Relaxed structures from a DFT study of an As vacancy near the interface of pseudomorphic In0.5Ga0.5P on GaAs(001)

They can include metastable forms and reference structures, such as a clean host or a free molecule. Learned potentials proposed many of the starting structures, and made any amorphous part.

A periodic cell (As47Ga76In20P48, charge -4, net moment 1 μB), relaxed in r2SCAN:
191
Lattice="11.3359 0 0 0 11.3359 0 0 0 33.8213" pbc="T T T"
Ga 0.031 0.039 0.685
Ga 5.703 0.036 0.687
Ga 2.865 2.871 0.655
Ga 8.535 2.872 0.653
Ga 0.029 5.705 0.686
Ga 5.69 5.699 0.685
Ga 2.859 8.532 0.653
Ga 8.532 8.546 0.655
As 1.433 1.481 2.076
As 7.115 1.473 2.079
As 4.293 4.259 2.086
As 9.967 4.263 2.078
As 1.429 7.143 2.085
As 7.1 7.141 2.068
As 4.291 9.93 2.07
As 9.959 9.944 2.081
Ga 2.872 0.042 3.481
Ga 8.556 0.061 3.515
Ga 5.717 2.869 3.537
Ga 2.84 5.68 3.5
Ga 8.538 5.712 3.48
Ga 5.697 8.536 3.522
Ga 0.03 8.556 3.538
Ga 0.033 2.872 3.55
As 4.287 1.44 4.904
As 1.442 4.283 4.947
As 7.162 4.283 4.91
As 4.268 7.103 4.892
As 9.941 7.122 4.904
As 1.442 10.003 4.911
As 7.124 9.965 4.903
As 9.961 1.46 4.957
Ga 5.713 0.039 6.346
Ga 5.705 5.682 6.303
Ga 2.844 8.542 6.3
Ga 8.539 8.551 6.342
Ga 0.116 0.124 6.434
Ga 2.818 2.773 6.38
Ga 8.622 2.953 6.43
Ga 11.271 5.655 6.383
As 7.145 1.453 7.742
As 4.29 4.26 7.678
As 1.426 7.125 7.678
As 7.095 7.113 7.714
As 4.277 9.93 7.715
As 9.953 9.98 7.743
As 1.351 1.608 7.922
As 10.105 4.185 7.92
Ga 2.805 0.038 9.061
Ga 5.673 2.84 9.139
Ga 2.779 5.613 9.07
Ga 8.538 5.641 9.06
Ga 0.005 8.507 9.139
Ga 5.673 8.508 9.145
Ga 8.602 0.101 9.233
As 10.1 1.599 10.444
As 4.278 1.355 10.534
As 7.103 4.245 10.545
As 4.226 7.061 10.503
As 9.856 7.112 10.533
As 1.413 9.936 10.545
As 7.105 9.937 10.531
Ga 1.464 4.295 10.595
Ga 11.24 0.028 11.897
Ga 2.74 2.714 11.86
Ga 8.531 2.736 11.9
Ga 5.627 5.625 11.923
Ga 11.216 5.572 11.855
Ga 2.792 8.459 11.926
Ga 8.461 8.496 11.949
Ga 5.664 11.294 11.946
As 4.182 4.184 13.319
As 1.35 7.008 13.318
As 1.392 1.326 13.388
As 7.064 1.384 13.371
As 9.834 4.226 13.388
As 7.048 7.041 13.364
As 4.212 9.882 13.364
As 9.892 9.898 13.37
Ga 5.618 2.803 14.733
Ga 11.307 2.802 14.72
Ga 2.791 5.621 14.742
Ga 11.308 8.449 14.732
Ga 5.63 8.461 14.748
Ga 8.443 5.618 14.806
Ga 2.788 11.273 14.806
Ga 8.472 11.302 14.788
As 4.225 1.394 16.195
As 9.904 1.406 16.194
As 1.371 4.192 16.188
As 7.013 4.184 16.216
As 4.215 7.054 16.184
As 9.892 7.064 16.196
As 1.364 9.833 16.216
As 7.038 9.858 16.2
Ga 2.797 2.795 17.613
Ga 8.468 2.792 17.618
Ga 5.617 5.629 17.595
Ga 11.302 5.626 17.583
Ga 2.799 8.445 17.625
Ga 8.47 8.463 17.619
Ga 5.634 11.3 17.589
Ga 11.301 11.297 17.587
P 1.439 1.292 18.932
P 7.108 1.292 18.936
P 4.151 4.294 18.938
P 9.828 4.294 18.929
P 1.437 6.952 18.94
P 7.103 6.961 18.93
P 4.161 9.959 18.927
P 9.828 9.965 18.933
In 5.64 2.802 20.339
In 11.308 2.801 20.338
In 5.641 8.471 20.34
In 11.309 8.469 20.339
Ga 2.801 5.628 20.367
Ga 8.473 5.633 20.354
Ga 2.808 11.299 20.355
Ga 8.475 11.301 20.361
P 4.092 1.396 21.775
P 9.761 1.398 21.778
P 1.516 4.201 21.787
P 7.188 4.206 21.779
P 4.092 7.065 21.777
P 9.759 7.065 21.775
P 1.521 9.873 21.779
P 7.188 9.874 21.782
Ga 2.819 2.808 23.207
Ga 8.486 2.812 23.206
In 5.651 5.648 23.186
In 11.316 5.65 23.186
Ga 2.818 8.479 23.206
Ga 8.487 8.479 23.206
In 5.651 11.317 23.186
In 11.32 11.316 23.185
P 1.516 1.398 24.627
P 7.184 1.401 24.626
P 4.117 4.229 24.623
P 9.784 4.231 24.624
P 1.516 7.068 24.625
P 7.184 7.068 24.626
P 4.117 9.899 24.623
P 9.785 9.898 24.623
Ga 2.834 5.664 26.039
Ga 8.5 5.665 26.04
Ga 2.833 11.331 26.041
Ga 8.502 11.333 26.04
In 5.667 2.833 26.056
In 11.334 2.832 26.056
In 5.666 8.5 26.056
In 11.334 8.501 26.056
P 4.131 1.405 27.471
P 9.799 1.406 27.473
P 1.532 4.264 27.472
P 7.199 4.264 27.473
P 4.13 7.073 27.472
P 9.798 7.074 27.471
P 1.531 9.932 27.473
P 7.199 9.932 27.472
In 0.013 0.018 28.927
In 5.68 0.016 28.926
Ga 2.847 2.849 28.874
Ga 8.516 2.851 28.875
In 0.011 5.684 28.925
In 5.68 5.685 28.925
Ga 2.847 8.518 28.875
Ga 8.514 8.518 28.874
P 1.561 1.462 30.318
P 7.228 1.462 30.315
P 4.132 4.242 30.316
P 9.799 4.245 30.32
P 1.558 7.13 30.315
P 7.227 7.13 30.317
P 4.131 9.911 30.319
P 9.8 9.911 30.317
Ga 2.858 0.029 31.727
Ga 8.526 0.031 31.722
Ga 2.855 5.696 31.72
Ga 8.523 5.699 31.727
In 0.024 2.865 31.772
In 5.69 2.862 31.771
In 0.021 8.531 31.771
In 5.689 8.53 31.772
P 4.214 1.355 33.168
P 9.881 1.357 33.163
P 1.503 4.374 33.165
P 7.167 4.37 33.165
P 4.209 7.02 33.163
P 9.879 7.027 33.168
P 1.5 10.037 33.165
P 7.17 10.04 33.161

A periodic cell (As47Ga76In20P48, charge -4, net moment 1 μB), relaxed in r2SCAN:
191
Lattice="11.3359 0 0 0 11.3359 0 0 0 33.8213" pbc="T T T"
Ga 0.012 0.015 0.685
Ga 5.68 0.01 0.684
Ga 2.84 2.843 0.654
Ga 8.516 2.848 0.653
Ga 0.016 5.681 0.685
Ga 5.676 5.678 0.685
Ga 2.844 8.509 0.652
Ga 8.513 8.516 0.652
As 1.42 1.44 2.09
As 7.085 1.449 2.078
As 4.263 4.242 2.078
As 9.952 4.235 2.078
As 1.415 7.12 2.087
As 7.084 7.115 2.078
As 4.275 9.9 2.077
As 9.942 9.912 2.079
Ga 8.519 0.016 3.494
Ga 0.019 2.843 3.544
Ga 5.671 2.844 3.524
Ga 2.836 5.673 3.504
Ga 8.521 5.676 3.485
Ga 0.014 8.53 3.542
Ga 5.673 8.503 3.536
Ga 2.843 11.318 3.504
As 4.258 1.401 4.904
As 9.934 1.409 4.928
As 1.431 4.265 4.936
As 7.1 4.265 4.895
As 4.249 7.086 4.928
As 9.925 7.097 4.908
As 7.101 9.933 4.914
As 1.435 9.924 4.961
Ga 8.512 2.846 6.34
Ga 5.678 5.663 6.344
Ga 0.044 0.049 6.409
Ga 2.852 2.805 6.361
Ga 11.329 5.695 6.371
Ga 2.812 8.446 6.416
Ga 8.516 8.515 6.354
Ga 5.673 11.331 6.355
As 7.116 1.397 7.747
As 4.277 4.238 7.721
As 9.915 4.251 7.731
As 1.369 1.536 7.835
As 7.074 7.11 7.751
As 4.237 9.931 7.765
As 9.954 9.904 7.767
As 1.477 6.953 7.852
Ga 5.657 2.807 9.138
Ga 8.523 5.679 9.14
Ga 8.563 0.025 9.201
Ga 2.821 0.072 9.161
Ga 0.029 8.429 9.17
Ga 5.627 8.484 9.2
Ga 0.257 3.355 9.414
Ga 2.629 5.138 9.418
As 10.01 1.529 10.484
As 4.176 6.988 10.488
As 4.117 1.581 10.602
As 7.081 4.249 10.55
As 10.049 6.928 10.607
As 1.418 9.922 10.558
As 7.089 9.919 10.56
Ga 2.525 3.539 11.711
Ga 0.263 5.081 11.807
Ga 5.588 0.05 11.927
Ga 0.018 0.086 11.938
Ga 8.511 2.799 11.941
Ga 5.656 5.702 11.947
Ga 2.82 8.427 11.935
Ga 8.574 8.456 11.941
As 1.484 1.561 13.252
As 1.364 6.961 13.286
As 4.207 9.918 13.345
As 9.947 9.94 13.345
As 7.067 1.393 13.361
As 9.878 4.225 13.397
As 4.256 4.288 13.38
As 7.103 7.093 13.367
Ga 2.787 0.056 14.711
Ga 5.653 2.833 14.739
Ga 11.319 2.785 14.729
Ga 0.02 8.459 14.692
Ga 5.655 8.517 14.734
Ga 2.843 5.703 14.776
Ga 8.489 5.662 14.795
Ga 8.498 11.316 14.774
As 4.243 1.429 16.181
As 9.918 1.414 16.205
As 1.394 4.223 16.172
As 7.057 4.22 16.207
As 4.261 7.122 16.207
As 9.931 7.105 16.187
As 1.397 9.899 16.152
As 7.064 9.892 16.197
Ga 5.65 0 17.578
Ga 2.813 2.831 17.599
Ga 8.495 2.824 17.618
Ga -0.001 5.655 17.572
Ga 5.651 5.661 17.589
Ga 2.823 8.52 17.603
Ga 8.496 8.487 17.612
Ga 11.323 11.306 17.575
P 1.459 1.315 18.919
P 7.127 1.322 18.93
P 4.174 4.325 18.927
P 9.858 4.326 18.927
P 1.466 6.998 18.918
P 7.132 6.987 18.931
P 4.184 10.002 18.93
P 9.85 9.985 18.932
In 5.652 2.827 20.331
In 11.329 2.82 20.329
Ga 2.819 5.661 20.35
In 5.656 8.493 20.331
In 11.327 8.485 20.334
Ga 8.495 5.654 20.354
Ga 2.822 11.331 20.354
Ga 8.489 11.323 20.354
P 4.107 1.422 21.776
P 9.777 1.418 21.772
P 1.536 4.226 21.777
P 7.203 4.224 21.776
P 4.108 7.088 21.772
P 9.777 7.084 21.777
P 1.536 9.893 21.775
P 7.203 9.892 21.778
Ga 2.826 2.827 23.203
Ga 8.494 2.823 23.201
In 5.658 5.66 23.178
In 11.326 5.656 23.182
Ga 2.827 8.493 23.201
Ga 8.494 8.491 23.202
In 5.657 11.328 23.18
In 11.326 11.327 23.179
P 1.523 1.409 24.622
P 7.191 1.409 24.622
P 4.124 4.241 24.62
P 9.791 4.237 24.622
P 1.524 7.077 24.621
P 7.191 7.076 24.622
P 4.124 9.908 24.621
P 9.792 9.907 24.619
Ga 2.833 5.666 26.036
Ga 8.5 5.665 26.036
Ga 2.832 11.334 26.036
Ga 8.501 11.333 26.036
In 5.665 2.832 26.051
In 11.333 2.83 26.054
In 5.665 8.499 26.053
In 11.333 8.5 26.051
P 4.13 1.403 27.47
P 9.796 1.402 27.471
P 1.53 4.261 27.47
P 7.198 4.261 27.47
P 4.129 7.07 27.471
P 9.797 7.071 27.47
P 1.53 9.929 27.47
P 7.198 9.929 27.471
In 0.004 0.006 28.924
In 5.671 0.006 28.924
Ga 2.839 2.84 28.873
Ga 8.506 2.841 28.872
In 0.003 5.674 28.924
In 5.672 5.674 28.924
Ga 2.838 8.508 28.873
Ga 8.507 8.508 28.873
P 1.55 1.449 30.316
P 7.218 1.45 30.316
P 4.124 4.23 30.317
P 9.789 4.232 30.317
P 1.55 7.117 30.316
P 7.218 7.117 30.316
P 4.122 9.899 30.317
P 9.791 9.898 30.318
Ga 2.842 0.01 31.724
Ga 8.511 0.012 31.722
Ga 2.842 5.676 31.721
Ga 8.51 5.679 31.724
In 0.007 2.846 31.768
In 5.674 2.842 31.773
In 0.006 8.51 31.772
In 5.675 8.512 31.77
P 4.195 1.333 33.169
P 9.866 1.336 33.164
P 1.485 4.349 33.163
P 7.153 4.35 33.166
P 4.196 7.001 33.163
P 9.864 7.002 33.169
P 1.485 10.018 33.166
P 7.154 10.019 33.163

A periodic cell (As47Ga76In20P48, charge -3), relaxed in r2SCAN:
191
Lattice="11.3359 0 0 0 11.3359 0 0 0 33.8213" pbc="T T T"
Ga 0.018 0.021 0.685
Ga 5.69 0.018 0.686
Ga 2.851 2.85 0.653
Ga 8.522 2.852 0.653
Ga 0.015 5.687 0.686
Ga 5.677 5.681 0.685
Ga 2.847 8.511 0.653
Ga 8.519 8.525 0.654
As 1.421 1.464 2.072
As 7.102 1.456 2.074
As 4.28 4.241 2.079
As 9.955 4.245 2.072
As 1.417 7.126 2.079
As 7.088 7.125 2.063
As 4.28 9.912 2.063
As 9.947 9.926 2.074
Ga 2.861 0.025 3.48
Ga 8.545 0.044 3.513
Ga 0.022 2.857 3.55
Ga 5.706 2.855 3.536
Ga 2.829 5.664 3.499
Ga 8.527 5.696 3.48
Ga 0.02 8.54 3.537
Ga 5.687 8.522 3.523
As 4.278 1.427 4.899
As 1.432 4.27 4.943
As 7.15 4.27 4.906
As 4.258 7.089 4.887
As 9.932 7.109 4.9
As 1.432 9.989 4.906
As 7.114 9.952 4.901
As 9.95 1.446 4.952
Ga 5.707 0.031 6.346
Ga 5.698 5.673 6.302
Ga 2.838 8.533 6.299
Ga 8.533 8.542 6.342
Ga 0.109 0.114 6.431
Ga 2.812 2.763 6.379
Ga 8.614 2.944 6.427
Ga 11.264 5.645 6.383
As 7.14 1.447 7.74
As 4.284 4.253 7.676
As 1.42 7.119 7.676
As 7.089 7.107 7.713
As 4.271 9.923 7.713
As 9.948 9.974 7.741
As 1.344 1.599 7.917
As 10.098 4.176 7.916
Ga 2.803 0.036 9.06
Ga 5.672 2.839 9.139
Ga 2.78 5.614 9.069
Ga 8.537 5.638 9.059
Ga 0.004 8.506 9.139
Ga 5.673 8.508 9.145
Ga 8.604 0.102 9.233
As 10.104 1.604 10.44
As 4.277 1.356 10.533
As 7.103 4.247 10.545
As 4.229 7.064 10.504
As 9.857 7.112 10.533
As 1.413 9.937 10.545
As 7.107 9.94 10.53
Ga 1.474 4.307 10.607
Ga 11.245 0.035 11.895
Ga 2.75 2.721 11.865
Ga 8.537 2.743 11.899
Ga 5.633 5.633 11.924
Ga 11.222 5.583 11.86
Ga 2.799 8.467 11.928
Ga 8.467 8.504 11.949
Ga 5.67 11.301 11.946
As 4.191 4.196 13.325
As 1.357 7.021 13.324
As 1.398 1.336 13.39
As 7.072 1.394 13.373
As 9.841 4.236 13.39
As 7.056 7.05 13.366
As 4.219 9.893 13.366
As 9.899 9.909 13.372
Ga 5.631 2.817 14.734
Ga 11.318 2.816 14.72
Ga 2.801 5.635 14.746
Ga 5.64 8.475 14.748
Ga 11.319 8.465 14.734
Ga 8.453 5.632 14.808
Ga 2.798 11.287 14.807
Ga 8.482 11.316 14.789
As 4.237 1.412 16.2
As 9.915 1.423 16.199
As 1.382 4.206 16.192
As 7.025 4.199 16.221
As 4.227 7.072 16.19
As 9.903 7.082 16.2
As 1.375 9.85 16.22
As 7.049 9.873 16.204
Ga 2.809 2.812 17.616
Ga 8.48 2.811 17.621
Ga 5.63 5.645 17.596
Ga 11.314 5.643 17.584
Ga 2.81 8.464 17.628
Ga 8.482 8.48 17.622
Ga 5.646 11.317 17.59
Ga 11.313 11.314 17.589
P 1.452 1.31 18.937
P 7.122 1.309 18.94
P 4.164 4.315 18.944
P 9.841 4.316 18.936
P 1.45 6.969 18.945
P 7.117 6.978 18.935
P 4.173 9.981 18.935
P 9.841 9.986 18.94
In 5.651 2.818 20.337
In 11.319 2.817 20.337
In 5.652 8.486 20.339
In 11.32 8.486 20.337
Ga 2.811 5.645 20.373
Ga 8.483 5.651 20.361
Ga 2.817 11.317 20.361
Ga 8.485 11.319 20.366
P 4.105 1.417 21.783
P 9.773 1.418 21.785
P 1.527 4.216 21.791
P 7.199 4.22 21.784
P 4.105 7.085 21.784
P 9.772 7.086 21.782
P 1.532 9.888 21.784
P 7.199 9.888 21.786
Ga 2.823 2.82 23.212
Ga 8.491 2.824 23.21
In 5.657 5.659 23.184
In 11.323 5.66 23.186
Ga 2.823 8.491 23.21
Ga 8.491 8.491 23.21
In 5.657 11.327 23.185
In 11.326 11.326 23.184
P 1.525 1.406 24.628
P 7.193 1.408 24.627
P 4.125 4.242 24.626
P 9.792 4.243 24.627
P 1.524 7.076 24.627
P 7.192 7.076 24.627
P 4.125 9.911 24.626
P 9.793 9.911 24.626
Ga 2.83 5.664 26.041
Ga 8.497 5.664 26.043
Ga 2.83 11.331 26.043
Ga 8.498 11.332 26.042
In 5.665 2.832 26.056
In 11.333 2.832 26.055
In 5.665 8.5 26.055
In 11.333 8.5 26.056
P 4.132 1.402 27.468
P 9.8 1.403 27.469
P 1.531 4.262 27.47
P 7.2 4.263 27.47
P 4.132 7.07 27.468
P 9.799 7.071 27.468
P 1.532 9.93 27.47
P 7.199 9.93 27.469
In 0.005 0.006 28.927
In 5.672 0.005 28.927
Ga 2.837 2.836 28.873
Ga 8.506 2.838 28.874
In 0.003 5.673 28.926
In 5.671 5.673 28.927
Ga 2.837 8.505 28.873
Ga 8.505 8.505 28.873
P 1.554 1.451 30.313
P 7.22 1.451 30.311
P 4.126 4.227 30.309
P 9.793 4.23 30.312
P 1.551 7.119 30.31
P 7.219 7.119 30.312
P 4.125 9.895 30.311
P 9.794 9.896 30.31
Ga 2.846 0.009 31.723
Ga 8.514 0.012 31.719
Ga 2.843 5.678 31.717
Ga 8.511 5.68 31.723
In 0.013 2.849 31.773
In 5.679 2.846 31.772
In 0.01 8.514 31.772
In 5.678 8.514 31.774
P 4.203 1.337 33.159
P 9.871 1.339 33.155
P 1.494 4.359 33.158
P 7.158 4.355 33.159
P 4.198 7.003 33.155
P 9.868 7.008 33.159
P 1.491 10.022 33.159
P 7.16 10.025 33.155

A periodic cell (As47Ga76In20P48, charge -2, net moment 1 μB), relaxed in r2SCAN:
191
Lattice="11.3359 0 0 0 11.3359 0 0 0 33.8213" pbc="T T T"
Ga 2.858 2.855 0.65
Ga 8.525 2.856 0.648
Ga 2.851 8.517 0.647
Ga 8.524 8.528 0.649
Ga 0.021 0.024 0.68
Ga 5.693 0.023 0.681
Ga 0.021 5.693 0.682
Ga 5.683 5.686 0.68
As 1.425 1.468 2.069
As 7.105 1.46 2.075
As 4.289 4.247 2.081
As 9.959 4.25 2.069
As 1.422 7.134 2.081
As 7.093 7.128 2.063
As 4.283 9.918 2.063
As 9.951 9.929 2.075
Ga 2.864 0.032 3.471
Ga 8.546 0.044 3.504
Ga 0.027 2.862 3.538
Ga 5.714 2.861 3.535
Ga 2.84 5.675 3.488
Ga 8.533 5.699 3.471
Ga 0.026 8.549 3.535
Ga 5.693 8.528 3.512
As 4.281 1.43 4.899
As 9.953 1.449 4.944
As 1.44 4.278 4.93
As 7.165 4.274 4.911
As 4.268 7.099 4.884
As 9.934 7.113 4.899
As 1.436 10.003 4.911
As 7.117 9.955 4.901
Ga 5.71 0.036 6.339
Ga 5.712 5.685 6.291
Ga 2.85 8.547 6.287
Ga 8.538 8.545 6.336
Ga 0.096 0.123 6.427
Ga 2.822 2.784 6.36
Ga 8.623 2.93 6.423
Ga 11.285 5.656 6.364
As 7.141 1.447 7.742
As 4.298 4.261 7.661
As 1.428 7.133 7.661
As 7.102 7.109 7.714
As 4.273 9.935 7.715
As 9.947 9.975 7.742
As 1.362 1.609 7.907
As 10.108 4.195 7.907
Ga 2.789 5.623 9.035
Ga 2.802 0.036 9.08
Ga 5.677 2.85 9.128
Ga 8.537 5.636 9.08
Ga 0.016 8.511 9.127
Ga 5.669 8.504 9.144
Ga 8.598 0.097 9.23
As 10.098 1.598 10.433
As 4.261 1.384 10.527
As 7.103 4.242 10.548
Ga 1.434 4.266 10.495
As 4.22 7.056 10.497
As 9.884 7.097 10.526
As 1.409 9.937 10.548
As 7.1 9.934 10.527
Ga 11.231 0.029 11.892
Ga 2.732 2.719 11.92
Ga 8.53 2.729 11.896
Ga 5.628 5.632 11.918
Ga 11.22 5.566 11.915
Ga 2.798 8.463 11.922
Ga 8.467 8.492 11.964
Ga 5.658 11.302 11.961
As 4.18 4.204 13.322
As 1.367 7.01 13.322
As 1.374 1.326 13.398
As 7.067 1.389 13.372
As 9.831 4.212 13.397
As 7.049 7.042 13.364
As 4.211 9.886 13.364
As 9.894 9.904 13.372
Ga 5.621 2.805 14.738
Ga 11.308 2.807 14.748
Ga 11.307 8.455 14.737
Ga 2.799 5.633 14.768
Ga 8.447 5.633 14.816
Ga 5.638 8.472 14.756
Ga 2.799 11.281 14.816
Ga 8.474 11.308 14.799
As 4.231 1.407 16.202
As 9.905 1.413 16.207
As 1.378 4.202 16.199
As 7.018 4.194 16.214
As 4.226 7.071 16.194
As 9.899 7.075 16.202
As 1.37 9.842 16.214
As 7.045 9.869 16.206
Ga 2.805 2.807 17.627
Ga 8.471 2.805 17.629
Ga 5.628 5.642 17.602
Ga 11.309 5.639 17.594
Ga 2.807 8.462 17.635
Ga 8.478 8.476 17.631
Ga 5.642 11.312 17.598
Ga 11.308 11.305 17.596
P 1.448 1.304 18.936
P 7.115 1.306 18.942
P 4.162 4.31 18.944
P 9.835 4.311 18.936
P 1.446 6.967 18.944
P 7.113 6.974 18.936
P 4.169 9.977 18.935
P 9.837 9.979 18.941
In 5.647 2.816 20.346
In 11.315 2.813 20.342
In 5.649 8.483 20.345
In 11.317 8.482 20.346
Ga 2.809 5.643 20.376
Ga 8.48 5.648 20.367
Ga 2.814 11.314 20.367
Ga 8.482 11.316 20.372
P 4.102 1.413 21.784
P 9.77 1.414 21.785
P 1.524 4.214 21.789
P 7.197 4.218 21.785
P 4.102 7.082 21.784
P 9.769 7.082 21.783
P 1.529 9.886 21.785
P 7.196 9.886 21.786
Ga 2.821 2.819 23.215
Ga 8.49 2.822 23.214
In 5.656 5.658 23.189
In 11.322 5.657 23.19
Ga 2.822 8.489 23.213
Ga 8.49 8.489 23.214
In 5.656 11.326 23.19
In 11.325 11.325 23.189
P 1.523 1.406 24.629
P 7.192 1.408 24.628
P 4.123 4.24 24.626
P 9.791 4.241 24.628
P 1.523 7.075 24.627
P 7.191 7.075 24.628
P 4.124 9.909 24.627
P 9.792 9.909 24.626
Ga 2.83 5.664 26.043
Ga 8.497 5.664 26.044
Ga 2.83 11.331 26.044
Ga 8.498 11.332 26.044
In 5.665 2.832 26.058
In 11.333 2.832 26.058
In 5.665 8.5 26.058
In 11.333 8.5 26.058
P 4.132 1.403 27.469
P 9.801 1.404 27.47
P 1.532 4.262 27.471
P 7.2 4.263 27.471
P 4.132 7.071 27.469
P 9.8 7.071 27.469
P 1.532 9.931 27.471
P 7.2 9.931 27.47
In 0.006 0.008 28.927
In 5.673 0.006 28.926
Ga 2.839 2.838 28.873
Ga 8.507 2.84 28.874
In 0.004 5.675 28.925
In 5.673 5.675 28.926
Ga 2.839 8.507 28.873
Ga 8.506 8.507 28.873
P 1.556 1.453 30.315
P 7.222 1.452 30.312
P 4.127 4.23 30.31
P 9.795 4.232 30.314
P 1.554 7.12 30.311
P 7.222 7.12 30.313
P 4.127 9.898 30.313
P 9.795 9.899 30.311
Ga 2.849 0.013 31.721
Ga 8.517 0.015 31.717
Ga 2.847 5.681 31.715
Ga 8.514 5.683 31.721
In 5.682 2.849 31.768
In 0.017 2.853 31.771
In 0.014 8.518 31.767
In 5.681 8.517 31.77
P 4.207 1.342 33.16
P 9.874 1.343 33.156
P 1.498 4.363 33.161
P 7.161 4.358 33.16
P 4.202 7.007 33.157
P 9.872 7.012 33.16
P 1.493 10.025 33.16
P 7.163 10.028 33.158

A periodic cell (As47Ga76In20P48, charge -2, net moment 1 μB), relaxed in r2SCAN:
191
Lattice="11.3359 0 0 0 11.3359 0 0 0 33.8213" pbc="T T T"
Ga 0.003 0.001 0.691
Ga 5.67 0.001 0.694
Ga 2.843 2.837 0.663
Ga 8.506 2.836 0.659
Ga 5.666 5.666 0.691
Ga 11.331 5.666 0.695
Ga 2.834 8.502 0.659
Ga 8.503 8.501 0.662
As 1.403 1.448 2.083
As 7.08 1.441 2.087
As 4.278 4.224 2.099
As 9.919 4.235 2.098
As 1.41 7.098 2.084
As 7.07 7.104 2.087
As 4.26 9.9 2.088
As 9.936 9.895 2.089
Ga 2.833 0.014 3.495
Ga 8.511 0.007 3.497
Ga 0.005 2.847 3.543
Ga 2.832 5.656 3.503
Ga 8.477 5.664 3.521
Ga 0.004 8.489 3.537
Ga 5.662 8.496 3.537
Ga 5.699 2.839 3.563
As 4.251 1.424 4.926
As 9.914 1.425 4.928
As 1.423 4.259 4.942
As 4.25 7.062 4.927
As 9.913 7.063 4.928
As 1.424 9.928 4.909
As 7.091 9.927 4.912
As 7.095 4.259 4.998
Ga 0.002 0.007 6.34
Ga 5.679 0.011 6.343
Ga 2.834 8.495 6.337
Ga 8.492 8.492 6.341
Ga 2.851 2.842 6.387
Ga 8.582 2.865 6.436
Ga 5.595 5.636 6.435
Ga 11.325 5.662 6.393
As 1.433 1.391 7.743
As 1.404 7.116 7.745
As 4.287 9.887 7.73
As 9.886 9.949 7.731
As 7.067 1.452 7.758
As 7.104 7.053 7.76
As 10.089 4.183 7.905
As 4.09 4.318 7.896
Ga 11.306 8.526 9.125
Ga 2.865 11.311 9.124
Ga 8.497 0.037 9.173
Ga 5.606 2.864 9.162
Ga 8.566 5.64 9.167
Ga 5.673 8.465 9.173
Ga 0.443 2.879 9.502
Ga 2.393 5.612 9.501
As 9.967 1.439 10.533
As 4.201 7.069 10.531
As 4.156 1.475 10.566
As 7.083 4.25 10.562
As 10.016 7.032 10.57
As 1.415 9.919 10.554
As 7.083 9.919 10.559
Ga 2.294 2.917 11.62
Ga 0.529 5.579 11.63
Ga 5.594 5.643 11.949
Ga 5.648 0.055 11.951
Ga 8.572 2.863 11.954
Ga 8.518 8.448 11.954
Ga 2.873 8.527 11.971
Ga 11.293 11.312 11.969
As 4.063 4.184 13.21
As 10.087 4.339 13.215
As 1.387 1.384 13.37
As 7.1 1.45 13.352
As 7.073 7.039 13.351
As 1.452 7.107 13.371
As 9.882 9.9 13.383
As 4.272 9.957 13.383
Ga 11.309 2.845 14.709
Ga 5.586 2.866 14.659
Ga 8.572 5.637 14.704
Ga 2.855 5.66 14.75
Ga 5.682 8.492 14.748
Ga 2.833 0.012 14.793
Ga 8.482 0.013 14.792
Ga 11.33 8.493 14.75
As 7.066 4.229 16.116
As 4.262 1.456 16.185
As 9.922 1.452 16.186
As 1.402 4.229 16.171
As 4.267 7.097 16.186
As 9.928 7.092 16.184
As 1.401 9.898 16.195
As 7.07 9.897 16.199
Ga 5.659 0.007 17.581
Ga 11.333 0.011 17.579
Ga 2.827 2.847 17.608
Ga 8.47 2.836 17.588
Ga 0.002 5.656 17.575
Ga 5.692 5.666 17.557
Ga 2.831 8.493 17.61
Ga 8.507 8.496 17.613
P 1.471 1.339 18.924
P 7.133 1.334 18.923
P 4.205 4.343 18.912
P 9.846 4.332 18.91
P 1.471 6.993 18.923
P 7.144 6.998 18.923
P 4.188 10.005 18.921
P 9.864 10.007 18.921
In 5.662 2.837 20.33
In 11.325 2.838 20.324
Ga 2.839 5.666 20.349
In 0.001 8.502 20.328
In 5.666 8.502 20.325
Ga 2.829 0.002 20.353
Ga 8.499 0.001 20.351
Ga 8.503 5.666 20.353
P 4.118 1.433 21.773
P 9.786 1.432 21.773
P 1.546 4.235 21.769
P 7.214 4.236 21.773
P 4.121 7.101 21.772
P 9.789 7.1 21.773
P 1.546 9.904 21.774
P 7.213 9.903 21.771
In 5.667 0 23.177
In 11.334 0.001 23.177
Ga 2.829 2.834 23.201
Ga 8.5 2.834 23.203
In 0.002 5.668 23.177
In 5.667 5.669 23.178
Ga 2.834 8.502 23.202
Ga 8.501 8.502 23.201
P 1.532 1.416 24.621
P 7.201 1.417 24.621
P 4.132 4.251 24.619
P 9.802 4.252 24.62
P 1.534 7.085 24.621
P 7.202 7.085 24.621
P 4.134 9.92 24.621
P 9.801 9.919 24.62
Ga 2.833 0 26.038
Ga 8.501 0 26.038
Ga 2.834 5.668 26.038
Ga 8.502 5.668 26.038
In -0.001 2.835 26.052
In 5.667 2.835 26.051
In 0 8.502 26.051
In 5.668 8.502 26.051
P 4.134 1.405 27.469
P 9.802 1.405 27.47
P 1.534 4.263 27.47
P 7.202 4.263 27.47
P 4.134 7.073 27.47
P 9.802 7.073 27.469
P 1.534 9.931 27.47
P 7.202 9.931 27.47
In 0 0 28.925
In 5.668 0 28.925
Ga 2.835 2.834 28.874
Ga 8.503 2.834 28.874
In 0 5.668 28.925
In 5.668 5.668 28.926
Ga 2.834 8.502 28.874
Ga 8.502 8.502 28.873
P 1.549 1.444 30.317
P 7.216 1.444 30.318
P 4.12 4.224 30.319
P 9.79 4.223 30.319
P 1.547 7.112 30.317
P 7.216 7.112 30.317
P 4.121 9.892 30.318
P 9.788 9.892 30.318
Ga 2.836 0 31.725
Ga 8.502 0 31.726
Ga 2.832 5.669 31.726
Ga 8.502 5.668 31.725
In 0.004 2.834 31.775
In 5.669 2.834 31.773
In 0 8.502 31.773
In 5.669 8.502 31.774
P 4.191 1.326 33.17
P 9.859 1.326 33.169
P 1.48 4.342 33.174
P 7.148 4.342 33.169
P 4.19 6.994 33.169
P 9.857 6.995 33.17
P 1.48 10.01 33.169
P 7.148 10.01 33.172
